Relaxed structures from a DFT study of these cases:
- C on O's site with added H near the interface of amorphous Al2O3 on amorphous InGaZn4O7
- C on O's site near the interface of amorphous Al2O3 on amorphous InGaZn4O7

They can include metastable forms and reference structures, such as a clean host or a free molecule. Learned potentials proposed many of the starting structures, and made any amorphous part.

A periodic cell (Al52CGa11In11O154Zn44, charge -2), relaxed in r2SCAN:
273
Lattice="11 0 0 0 11 0 0 0 25.5228" pbc="T T T"
Al 3.623 1.394 0.043
Zn 3.594 4.454 0.063
Zn 0.565 1.369 0.248
O 5.538 3.929 0.186
O 8.577 7.818 0.18
Zn 5.09 8.706 0.323
Al 10.694 4.631 0.373
Zn 2.258 7.014 0.37
Ga 6.664 0.563 0.485
Zn 10.526 7.95 0.48
O 7.011 9.787 0.561
In 7.567 5.87 0.66
O 3.214 8.883 0.788
O 5.984 7.26 1.4
Zn 8.628 2.336 1.501
O 2.993 5.659 1.452
O 3.962 1.888 1.716
O 10.433 1.584 1.868
O 6.865 1.387 2.13
O 7.758 4.013 2.093
O 0.848 7.647 2.115
In 7.717 8.497 2.109
O 10.859 4.524 2.155
In 5.698 3.228 2.297
Zn 4.468 6.575 2.398
Zn 1.353 5.755 2.601
O 8.626 6.623 2.554
Zn 2.363 8.93 2.633
Zn 10.726 10.911 2.825
O 9.511 9.398 2.933
O 1.668 10.703 3.006
Ga 3.034 0.978 3.057
Zn 0.311 2.825 3.188
O 4.861 4.925 3.337
Zn 10.445 7.719 3.572
In 8.892 4.871 3.684
O 3.773 7.939 3.654
O 6.901 9.595 3.66
O 2.147 2.47 3.782
O 4.379 0.019 3.853
Zn 6.271 0.663 3.861
O 5.504 2.558 4.396
O 1.943 5.498 4.459
Zn 5.246 8.959 4.519
Ga 8.601 10.04 4.581
O 10.142 3.375 4.707
In 3.397 3.867 4.684
O 10.239 0.172 4.797
Zn 5.699 5.789 4.871
O 0.861 8.372 4.889
O 9.937 6.295 5.021
Zn 2.564 7.345 5.109
O 7.53 5.081 5.341
Zn 0.933 10.295 5.299
O 7.64 0.462 5.359
Zn 4.259 0.533 5.732
In 0.345 4.85 5.742
O 6.262 7.402 5.702
O 8.871 8.611 5.695
Zn 9.384 1.598 5.921
Ga 8.043 6.896 6.022
O 2.397 0.249 6.143
O 4.633 4.665 6.106
In 6.409 3.281 6.25
O 5.025 9.777 6.263
O 1.778 3.558 6.583
In 10.641 7.956 6.662
O 3.215 7.768 6.868
Zn 6.62 10.826 6.916
O 5.365 1.483 7.048
Zn 1.468 1.645 6.986
O 8.158 2.5 7.18
O 0.494 6.169 7.433
Zn 5.317 8.184 7.401
O 0.728 9.521 7.424
Zn 2.788 9.635 7.413
O 10.655 1.476 7.564
O 8.81 7.056 7.785
Zn 4.62 5.132 7.992
Zn 2.234 6.8 8.197
O 6.158 4.044 8.307
O 6.753 9.601 8.396
Zn 9.658 2.922 8.514
Ga 1.892 3.824 8.468
Zn 4.213 1.227 8.595
Zn 0.029 10.857 8.622
O 5.453 6.772 8.735
O 2.485 2.099 8.817
Zn 6.952 2.395 8.882
O 2.982 5.148 8.937
O 3.748 10.36 8.92
Zn 10.1 5.765 8.96
O 0.269 3.968 9.316
O 8.637 4.534 9.396
Zn 7 5.623 9.362
In 8.237 8.511 9.356
O 9.541 10.115 9.674
O 2.536 7.631 9.925
O 5.676 1.315 9.964
Zn 5.747 10.245 10.023
O 8.605 2.019 10.061
O 1.145 10.899 10.242
O 10.543 7.06 10.333
Zn 4.419 6.942 10.448
O 7.555 7.138 10.722
Ga 8.635 0.354 10.804
In 2.899 9.626 10.754
In 2.111 1.631 10.912
Ga 8.434 3.605 11.127
Ga 1.193 7.166 11.115
O 4.853 8.899 11.063
Zn 0.363 4.333 11.288
O 7.306 10.242 11.317
O 3.654 3.003 11.42
O 6.625 3.691 11.382
Zn 10.809 9.91 11.41
Ga 5.361 2.337 11.495
O 9.595 4.813 11.878
Zn 9.143 6.855 11.916
O 3.338 0.293 12.008
O 1.319 8.772 12.023
O 0.759 2.627 12.101
Zn 3.507 4.766 12.137
O 1.551 5.645 12.131
O 9.781 0.397 12.241
C 4.923 6.123 12.218
Zn 6.05 7.801 12.188
O 9.581 8.688 12.615
Zn 6.429 5.088 12.861
O 8.554 2.621 13.054
Zn 8.09 9.779 13.081
O 5.665 1.442 13.155
Ga 10.324 1.972 13.181
Al 4.173 0.411 13.518
O 8.09 6.134 13.629
Zn 0.206 8.583 13.684
Zn 9.316 4.732 13.876
Zn 4.334 6.377 14.048
Al 1.547 5.848 14.056
O 10.947 6.72 14.148
O 2.619 7.287 14.125
O 6.673 8.328 14.057
Ga 7.095 2.264 14.183
Zn 1.893 2.538 14.159
O 2.737 4.426 14.155
O 0.471 1.135 14.298
O 4.301 9.746 14.283
O 10.762 3.688 14.387
O 6.54 3.988 14.489
O 7.267 10.722 14.59
O 3.363 1.284 14.769
Al 2.888 8.788 14.944
O 1.331 9.604 14.923
Al 7.691 7.178 14.988
Al 5.899 9.652 15.126
Al 0.441 10.991 15.558
O 7.902 1.895 15.9
O 1.218 5.602 15.917
O 4.386 5.699 15.91
Al 10.728 6.731 15.937
O 9.099 7.8 15.915
O 9.743 10.386 15.867
Al 8.193 0.189 15.991
Al 3.171 4.255 16.045
O 1.822 3.087 16.127
Al 0.179 4.082 16.067
Al 5.958 4.54 16.084
O 4.683 3.191 16.246
Al 4.173 1.489 16.342
O 6.937 6.195 16.273
O 5.282 0.075 16.413
O 9.748 5.317 16.412
O 3.203 8.231 16.605
O 6.358 8.805 16.626
Al 9.803 9.009 16.981
O 0.74 0.486 17.138
O 0.314 8.096 17.06
O 10.704 3.027 17.332
O 7.187 3.937 17.307
Al 1.347 2.057 17.519
Al 8.377 5.24 17.531
Al 3.6 6.49 17.461
Al 7.656 2.244 17.719
O 7.679 10.993 17.696
O 3.12 1.428 17.757
O 3.077 4.781 17.814
Al 6.49 7.441 17.817
Al 1.891 8.555 17.81
Al 5.998 10.208 17.858
O 5.098 6.516 18.43
O 7.802 6.559 18.602
O 2.471 7.167 18.664
O 9.509 9.448 18.665
O 9.079 1.841 18.769
O 2.136 9.972 18.791
O 6.407 1.976 18.924
O 6.063 8.813 19.031
Al 3.208 0.34 19.116
O 1.33 2.857 19.13
Al 10.339 3.138 19.061
O 9.179 4.528 19.077
Al 9.051 0.148 19.245
O 4.921 10.945 19.198
Al 2.569 4.16 19.389
Al 5.77 3.205 19.939
O 3.978 3.207 20.109
O 1.228 5.27 20.081
Al 5.257 6.066 20.148
Al 10.016 8.501 20.064
O 6.494 4.794 20.198
Al 8.261 5.607 20.163
O 0.739 8.379 20.189
O 10.694 0.24 20.288
Al 2.088 6.954 20.366
Al 1.203 10.112 20.423
Al 6.099 0.601 20.457
O 9.389 6.979 20.468
Al 5.088 8.856 20.548
O 7.788 10.995 20.524
O 3.643 5.683 20.687
O 2.46 0.396 20.754
O 10.538 3.041 20.922
O 3.362 8.441 20.992
O 5.875 7.339 21.217
O 5.791 2.115 21.353
Al 0.665 4.303 21.411
O 9.443 9.209 21.597
O 5.412 10.247 21.565
Al 10.752 1.443 21.668
Al 4.123 2.71 21.908
O 8.436 5.566 22.049
O 2.286 3.738 22.097
O 1.881 6.678 22.155
Al 9.044 7.33 22.188
Al 8.364 10.555 22.214
O 0.947 10.083 22.366
O 9.246 1.181 22.531
Al 3.337 5.4 22.547
Al 2.342 0.338 22.563
Al 3.019 8.136 22.755
O 3.872 1.222 22.851
O 1.059 1.65 22.929
O 4.719 4.147 22.865
O 10.873 4.78 22.962
Al 5.993 7.296 23.1
O 7.672 7.943 23.055
O 6.922 0.324 23.197
O 4.238 6.887 23.196
O 10.472 7.522 23.247
Al 5.13 10.719 23.311
O 7.593 3.416 23.431
Al 9.017 4.595 23.355
Al 10.637 9.334 23.397
O 3.281 9.891 23.474
Al 7.95 1.698 23.613
Al 0.854 6.396 23.659
Al 1.633 3.312 23.814
O 9.017 9.978 23.875
Al 6.068 4.255 24.012
O 5.768 8.941 24.049
O 2.294 5.144 24.106
O 6.537 5.925 24.224
O 1.963 7.912 24.226
Al 7.725 8.964 24.547
O 2.994 2.806 24.828
Al 2.143 9.615 25.009
O 5.058 0.483 25.083
O 0.381 3.193 25.139
O 9.1 4.8 25.131
O 0.319 9.563 25.105
O 8.09 1.542 25.341
O 0.357 6.194 25.43
O 2.179 0.362 25.51

A periodic cell (Al52CGa11In11O154Zn44, charge +1, net moment 1 μB), relaxed in r2SCAN:
273
Lattice="11 0 0 0 11 0 0 0 25.5228" pbc="T T T"
O 2.201 0.36 0.009
Al 3.642 1.396 0.039
Zn 3.605 4.417 0.081
Zn 0.593 1.386 0.249
O 5.536 3.888 0.181
O 8.614 7.851 0.197
Zn 2.325 6.961 0.272
Zn 5.121 8.714 0.33
Al 10.716 4.636 0.355
Ga 6.681 0.578 0.474
Zn 10.563 7.939 0.487
O 7.03 9.8 0.557
In 7.606 5.903 0.661
O 3.231 8.857 0.764
O 3.014 5.66 1.438
O 6.018 7.277 1.421
Zn 8.638 2.361 1.472
O 3.969 1.899 1.711
O 10.445 1.6 1.861
O 6.886 1.388 2.126
O 7.768 4.039 2.07
O 10.884 4.531 2.136
O 0.847 7.65 2.119
In 7.734 8.522 2.123
In 5.723 3.228 2.288
Zn 4.49 6.575 2.385
Zn 1.373 5.766 2.573
O 8.679 6.649 2.571
Zn 2.372 8.912 2.583
Zn 10.661 10.934 2.803
Ga 3.054 0.986 3.04
O 9.515 9.389 3.014
O 1.662 10.703 3.022
Zn 0.32 2.848 3.183
O 4.859 4.916 3.328
Zn 10.455 7.691 3.538
O 3.78 7.943 3.637
In 8.889 4.878 3.674
O 6.927 9.592 3.705
O 2.148 2.45 3.803
O 4.375 0.023 3.874
Zn 6.295 0.654 3.861
O 5.535 2.539 4.382
O 1.918 5.511 4.461
Zn 5.244 8.967 4.504
In 3.386 3.885 4.649
O 10.15 3.422 4.694
Ga 8.624 10.015 4.662
O 10.267 0.175 4.823
Zn 5.709 5.778 4.858
O 0.911 8.428 4.876
Zn 1.082 10.381 5.025
O 9.892 6.377 5.075
Zn 2.599 7.34 5.095
O 7.53 5.055 5.328
O 7.648 0.446 5.404
In 0.32 4.872 5.746
O 6.29 7.394 5.674
Zn 4.236 0.516 5.75
O 8.856 8.675 5.933
Zn 9.377 1.555 5.962
Ga 8.07 6.878 6.026
O 4.615 4.658 6.085
O 2.366 0.2 6.211
In 6.415 3.26 6.202
O 4.994 9.748 6.276
O 1.714 3.543 6.614
In 10.74 8.037 6.597
O 3.222 7.721 6.879
Zn 6.596 10.782 6.916
Zn 1.418 1.626 6.997
O 5.359 1.462 7.068
O 8.172 2.515 7.188
Zn 5.287 8.108 7.335
O 0.418 6.196 7.441
Zn 2.796 9.601 7.442
O 10.627 1.409 7.632
O 0.823 9.298 7.769
O 8.531 6.849 7.892
Zn 4.57 5.09 7.972
O 6.14 4.02 8.248
Zn 2.163 6.827 8.208
O 6.714 9.605 8.44
Ga 1.87 3.819 8.476
Zn 4.189 1.248 8.6
Zn 9.639 2.876 8.562
Zn 0.011 10.788 8.648
O 5.456 6.736 8.725
Zn 6.922 2.356 8.816
O 2.465 2.099 8.858
O 2.946 5.164 8.943
Zn 10.093 5.738 8.941
Zn 7.103 5.622 9.001
O 3.759 10.361 8.983
O 0.249 3.955 9.34
In 8.203 8.462 9.293
O 8.631 4.505 9.456
O 9.465 10.088 9.716
O 5.666 1.341 9.987
O 2.534 7.625 9.955
Zn 5.637 10.23 9.982
O 8.502 2.01 10.106
O 10.51 7.032 10.338
O 1.086 10.926 10.314
Zn 4.42 6.96 10.375
Ga 8.502 0.32 10.776
O 7.515 7.224 10.823
In 2.83 9.634 10.769
In 2.072 1.656 10.938
Ga 1.159 7.176 11.106
O 4.795 8.804 11.108
Ga 8.37 3.63 11.159
Zn 0.31 4.349 11.283
O 3.64 3.028 11.442
Zn 10.759 9.909 11.407
O 7.184 10.192 11.405
Ga 5.351 2.374 11.494
O 6.554 3.807 11.494
O 9.569 4.829 11.934
Zn 9.146 6.854 11.895
O 3.365 0.312 11.963
O 1.279 8.765 12.046
O 1.537 5.661 12.141
Zn 6.353 8.233 12.077
O 0.721 2.664 12.158
Zn 3.332 4.735 12.156
C 4.84 6.082 12.155
O 9.64 0.372 12.272
O 9.567 8.667 12.643
Zn 6.485 5.2 12.904
O 8.521 2.642 13.014
O 5.679 1.451 13.148
Zn 8.32 10.009 13.099
Ga 10.272 1.981 13.217
Al 4.175 0.427 13.487
O 8.084 6.164 13.656
Zn 0.169 8.59 13.708
Zn 9.409 4.807 13.918
O 2.794 7.284 14.05
Ga 7.053 2.361 14.128
O 2.751 4.427 14.124
Al 1.638 5.898 14.08
Zn 4.631 6.637 14.132
O 0.466 1.062 14.219
Zn 1.851 2.517 14.169
O 0.001 6.707 14.172
O 6.261 8.022 14.157
O 4.246 9.771 14.252
O 6.472 4.054 14.468
O 10.633 3.578 14.598
O 7.246 10.436 14.592
O 3.36 1.299 14.735
Al 2.865 8.803 14.917
Al 7.625 7.164 15.038
O 1.299 9.583 14.964
Al 5.792 9.564 15.155
Al 0.413 0.01 15.563
O 7.781 1.802 15.787
O 9.72 10.378 15.85
Al 8.121 0.104 15.939
O 1.27 5.611 15.92
O 4.431 5.704 15.883
O 9.081 7.778 15.879
Al 3.204 4.26 16.028
Al 10.736 6.71 15.962
O 1.842 3.087 16.117
Al 5.951 4.527 16.101
O 4.692 3.167 16.232
Al 0.239 4.105 16.205
Al 4.198 1.458 16.292
O 6.974 6.142 16.332
O 5.274 0.019 16.38
O 9.795 5.302 16.537
O 3.197 8.219 16.567
O 6.353 8.759 16.644
O 0.292 8.082 17.05
Al 9.779 8.987 16.951
O 0.645 0.641 17.106
O 7.204 3.874 17.251
Al 3.623 6.508 17.442
Al 8.31 5.254 17.546
Al 1.492 2.065 17.554
Al 7.546 2.148 17.627
O 7.632 0.001 17.652
O 3.161 1.325 17.702
O 0.09 3.281 17.77
O 3.142 4.796 17.795
Al 1.876 8.536 17.781
Al 6.495 7.462 17.878
Al 5.987 10.189 17.862
O 5.101 6.534 18.438
O 9.052 1.812 18.576
O 7.812 6.599 18.634
O 2.474 7.167 18.641
O 9.477 9.434 18.623
O 2.079 9.981 18.721
O 6.386 1.966 18.915
Al 3.221 0.272 19.099
Al 10.043 3.147 19.137
O 8.996 4.506 19.129
O 6.086 8.823 19.055
Al 9.051 0.138 19.199
O 1.816 2.764 19.213
O 4.929 10.928 19.189
Al 2.773 4.332 19.47
Al 5.849 3.209 19.968
O 1.247 5.247 20.022
Al 9.986 8.472 20.024
O 4.074 3.225 20.137
O 10.675 0.253 20.219
O 6.492 4.823 20.209
Al 8.208 5.66 20.215
Al 5.264 6.085 20.158
O 0.721 8.385 20.154
Al 2.047 6.988 20.341
Al 1.163 10.119 20.385
O 7.804 0.04 20.483
Al 6.107 0.599 20.457
O 9.45 6.928 20.478
O 3.637 5.662 20.63
Al 5.101 8.856 20.563
O 2.456 0.36 20.716
O 10.656 2.98 20.801
O 3.365 8.433 20.963
O 5.89 7.343 21.225
O 5.87 2.117 21.373
Al 0.699 4.304 21.374
O 9.369 9.191 21.519
O 5.427 10.252 21.558
Al 10.791 1.396 21.657
Al 4.198 2.71 21.923
O 2.308 3.765 22.078
O 8.39 5.607 22.075
O 1.884 6.663 22.119
Al 9.047 7.366 22.184
Al 8.376 10.566 22.18
O 0.89 10.14 22.324
Al 2.361 0.338 22.532
O 9.259 1.208 22.485
Al 3.338 5.39 22.554
Al 3.031 8.136 22.733
O 3.899 1.212 22.809
O 1.093 1.667 22.894
O 4.742 4.163 22.863
O 10.853 4.773 22.896
Al 6.004 7.3 23.126
O 7.68 7.948 23.087
O 6.95 0.316 23.183
O 4.242 6.882 23.165
O 10.486 7.552 23.223
Al 5.154 10.715 23.31
O 7.605 3.428 23.428
Al 9.009 4.62 23.353
Al 10.674 9.35 23.434
O 3.261 9.899 23.442
Al 7.967 1.706 23.593
Al 0.846 6.401 23.625
Al 1.65 3.309 23.793
O 9.052 9.992 23.838
Al 6.082 4.26 24.031
O 5.755 8.954 24.041
O 2.296 5.151 24.099
O 1.961 7.923 24.184
O 6.525 5.935 24.263
Al 7.762 8.989 24.55
O 3.012 2.794 24.796
Al 2.166 9.618 25.005
O 5.074 0.49 25.069
O 0.394 3.197 25.111
O 9.12 4.822 25.123
O 0.347 9.571 25.12
O 8.11 1.545 25.323
O 0.377 6.2 25.402

A periodic cell (Al52CGa11In11O154Zn44, charge -1, net moment 1 μB), relaxed in r2SCAN:
273
Lattice="11 0 0 0 11 0 0 0 25.5228" pbc="T T T"
O 2.188 0.345 0.024
Al 3.629 1.382 0.043
Zn 3.602 4.414 0.08
Zn 0.572 1.366 0.232
O 5.532 3.888 0.183
O 8.593 7.825 0.197
Zn 2.34 6.942 0.265
Zn 5.104 8.712 0.332
Al 10.7 4.63 0.368
Ga 6.675 0.564 0.483
Zn 10.549 7.937 0.486
O 7.022 9.788 0.568
In 7.584 5.886 0.661
O 3.218 8.851 0.774
O 3.004 5.651 1.45
O 5.997 7.268 1.416
Zn 8.63 2.355 1.484
O 3.962 1.895 1.713
O 10.439 1.599 1.861
O 6.875 1.391 2.126
O 7.76 4.029 2.083
O 0.825 7.658 2.133
In 7.722 8.509 2.125
O 10.864 4.531 2.15
In 5.708 3.229 2.295
Zn 4.473 6.58 2.396
Zn 1.353 5.779 2.571
O 8.644 6.638 2.569
Zn 2.357 8.913 2.589
Zn 10.679 10.93 2.796
Ga 3.041 0.99 3.045
O 9.509 9.4 2.982
O 1.658 10.701 3.034
Zn 0.311 2.844 3.187
O 4.856 4.924 3.332
Zn 10.448 7.717 3.571
O 3.77 7.952 3.642
In 8.884 4.881 3.682
O 6.917 9.611 3.683
O 2.143 2.465 3.793
O 4.371 0.03 3.861
Zn 6.281 0.668 3.859
O 5.523 2.554 4.386
O 1.919 5.526 4.452
Zn 5.24 8.979 4.5
Ga 8.617 10.05 4.623
O 10.149 3.418 4.707
In 3.377 3.895 4.667
O 10.263 0.194 4.802
Zn 5.705 5.796 4.859
O 0.878 8.423 4.9
O 9.891 6.362 5.057
Zn 2.576 7.362 5.104
Zn 1.05 10.368 5.079
O 7.526 5.073 5.333
O 7.654 0.486 5.37
Zn 4.244 0.547 5.739
In 0.327 4.89 5.744
O 6.286 7.415 5.664
O 8.858 8.683 5.838
Zn 9.393 1.596 5.943
Ga 8.063 6.906 6.023
O 4.622 4.676 6.085
O 2.377 0.235 6.177
In 6.418 3.287 6.218
O 5.022 9.793 6.251
O 1.753 3.576 6.586
In 10.684 8.041 6.646
O 3.234 7.769 6.864
Zn 6.613 10.848 6.904
O 5.356 1.504 7.049
Zn 1.453 1.662 6.985
O 8.172 2.523 7.186
Zn 5.315 8.187 7.347
O 0.455 6.217 7.423
Zn 2.797 9.639 7.439
O 10.653 1.469 7.596
O 0.811 9.385 7.67
O 8.652 6.979 7.852
Zn 4.61 5.141 7.968
Zn 2.193 6.856 8.194
O 6.176 4.084 8.254
O 6.726 9.65 8.399
Zn 9.659 2.934 8.536
Ga 1.892 3.852 8.462
Zn 4.212 1.268 8.602
Zn 0.064 10.856 8.632
O 5.472 6.792 8.693
O 2.484 2.132 8.836
Zn 6.945 2.434 8.855
O 2.973 5.194 8.911
Zn 10.106 5.784 8.943
O 3.766 10.395 8.952
Zn 7.106 5.712 9.12
O 0.264 4.004 9.302
In 8.218 8.57 9.322
O 8.639 4.555 9.43
O 9.537 10.155 9.676
O 2.558 7.649 9.938
O 5.678 1.389 9.979
Zn 5.702 10.277 10.013
O 8.566 2.076 10.082
O 10.566 7.071 10.318
O 1.14 10.936 10.29
Zn 4.427 6.961 10.365
O 7.55 7.203 10.717
Ga 8.606 0.398 10.764
In 2.886 9.651 10.771
In 2.114 1.67 10.931
Ga 1.207 7.177 11.114
O 4.843 8.891 11.08
Ga 8.392 3.666 11.161
Zn 0.342 4.366 11.272
O 7.284 10.262 11.282
Zn 10.802 9.938 11.402
Ga 5.357 2.387 11.515
O 3.648 3.043 11.468
O 6.57 3.813 11.471
Zn 9.152 6.891 11.842
O 9.584 4.881 11.889
O 3.375 0.329 11.992
O 1.307 8.779 12.032
O 0.689 2.642 12.056
O 1.557 5.656 12.141
C 4.893 6.127 12.145
Zn 6.141 7.827 12.071
Zn 3.469 4.78 12.229
O 9.69 0.381 12.282
O 9.557 8.686 12.592
Zn 6.487 5.182 12.918
O 8.524 2.64 12.98
Zn 8.216 9.966 13.013
O 5.699 1.454 13.157
Ga 10.294 2.021 13.193
Al 4.197 0.423 13.514
O 8.083 6.21 13.649
Zn 0.149 8.581 13.665
Zn 9.481 4.954 13.879
Ga 7.09 2.363 14.143
Al 1.625 5.865 14.071
Zn 4.581 6.54 14.139
O 2.768 7.26 14.067
O 0.471 1.121 14.246
Zn 1.896 2.514 14.178
O 2.744 4.397 14.152
O 10.988 6.71 14.155
O 6.227 7.984 14.215
O 4.237 9.763 14.268
O 10.72 3.667 14.4
O 6.488 4.045 14.493
O 7.231 10.409 14.583
O 3.384 1.294 14.766
Al 2.855 8.782 14.916
O 1.286 9.566 14.895
Al 7.613 7.161 15.065
Al 5.783 9.522 15.169
Al 0.414 10.981 15.52
O 7.812 1.792 15.796
O 9.717 10.383 15.84
Al 8.109 0.089 15.93
O 1.242 5.604 15.908
O 4.417 5.674 15.924
O 9.078 7.8 15.902
Al 3.199 4.23 16.045
Al 10.744 6.731 15.957
O 1.827 3.082 16.124
Al 0.189 4.074 16.072
Al 5.971 4.503 16.135
Al 4.184 1.45 16.35
O 4.702 3.156 16.269
O 6.968 6.124 16.35
O 9.772 5.32 16.426
O 5.255 10.997 16.412
O 3.185 8.217 16.576
O 6.372 8.748 16.676
Al 9.793 9.012 16.969
O 0.754 0.461 17.091
O 0.305 8.097 17.056
O 10.705 3.003 17.319
O 7.244 3.847 17.279
Al 1.349 2.029 17.504
Al 8.385 5.197 17.545
Al 3.61 6.467 17.471
O 7.649 0 17.661
Al 7.647 2.135 17.693
O 3.121 1.405 17.753
O 3.087 4.76 17.811
Al 1.89 8.547 17.809
Al 6.507 7.415 17.889
Al 5.996 10.175 17.879
O 5.098 6.499 18.458
O 7.822 6.522 18.637
O 9.088 1.801 18.745
O 2.476 7.157 18.655
O 9.496 9.435 18.657
O 2.13 9.964 18.786
O 6.399 1.945 18.919
Al 3.207 0.324 19.12
O 1.33 2.825 19.116
Al 10.34 3.104 19.053
O 9.192 4.495 19.085
O 6.088 8.797 19.072
O 4.917 10.918 19.2
Al 9.078 0.129 19.272
Al 2.567 4.126 19.38
Al 5.775 3.18 19.936
O 3.978 3.191 20.11
O 1.239 5.246 20.067
Al 10.014 8.47 20.053
O 6.499 4.765 20.198
Al 8.281 5.573 20.179
Al 5.263 6.037 20.177
O 0.74 8.363 20.174
O 10.7 0.224 20.291
Al 2.094 6.931 20.361
Al 1.206 10.09 20.427
Al 6.097 0.582 20.46
O 9.427 6.937 20.481
O 7.789 10.988 20.52
Al 5.092 8.834 20.572
O 3.645 5.673 20.702
O 2.461 0.379 20.757
O 10.551 3.02 20.917
O 3.359 8.43 20.991
O 5.875 7.317 21.241
O 5.793 2.098 21.354
Al 0.665 4.295 21.406
O 9.419 9.185 21.573
O 5.414 10.235 21.574
Al 10.76 1.428 21.674
Al 4.13 2.7 21.912
O 2.281 3.731 22.104
O 8.42 5.557 22.059
O 1.873 6.662 22.15
Al 9.038 7.325 22.186
Al 8.364 10.542 22.21
O 0.946 10.065 22.365
O 9.248 1.169 22.524
Al 2.348 0.324 22.562
Al 3.336 5.392 22.554
Al 3.011 8.131 22.749
O 3.875 1.213 22.856
O 1.063 1.631 22.939
O 4.72 4.139 22.869
O 10.868 4.779 22.954
Al 5.99 7.285 23.122
O 7.673 7.923 23.077
O 6.927 0.313 23.201
O 4.228 6.886 23.213
O 10.463 7.519 23.25
Al 5.136 10.709 23.318
O 7.596 3.407 23.437
Al 9.014 4.588 23.358
Al 10.646 9.324 23.411
O 3.279 9.885 23.478
Al 7.956 1.688 23.608
Al 0.834 6.386 23.644
Al 1.632 3.301 23.812
O 9.025 9.967 23.866
Al 6.069 4.241 24.02
O 2.3 5.143 24.117
O 5.772 8.938 24.057
O 6.524 5.913 24.249
O 1.942 7.917 24.207
Al 7.736 8.959 24.554
O 2.983 2.787 24.829
Al 2.144 9.606 25.012
O 5.064 0.472 25.091
O 0.374 3.189 25.13
O 9.105 4.804 25.131
O 0.321 9.567 25.116
O 8.106 1.532 25.337
O 0.372 6.19 25.428
